Calculations on ScTiW4 (space group F-43m) (on the lattice of ScTiFe4) with GGA-PBEsol yield a lowest optical phonon at the zone centre (negative if imaginary) of 110.6 cm⁻¹. Calculations on rhombohedral ordered Sc₀.₅Ga₀.₅N (space group R-3m) with SCAN yield a computed smallest direct gap of 1.677 eV. Calculations on PdTeSe (space group P21/c) (+0.8% uniaxial strain along [010]) with rVV10 yield a volume of 23.9 Å³ per atom. With r2SCAN+D3(BJ), we obtain for CaThIBr5 (space group P1) (remark: doubtful) a hole mass (harmonic mean over directions) of 3.397 m_e.